DFT results

crystal & space group & functional & remark & density [g cm⁻³] \\
\hline
CuF$_{6}$Zn$_{2}$ & P4$_{2}$/mnm & r²SCAN & elastically unstable & 5.00 \\
La2Pt4AgP3 & P-4m2 & r²SCAN & - & 11.2 \\
La$_{4}$RhZn$_{3}$ & P4/mmm & r²SCAN & - & 6.93 \\
beta-K2SO4-type Cl$_{4}$CoRb$_{2}$ & - & r2SCAN+U+rVV10 & - & 3.01 \\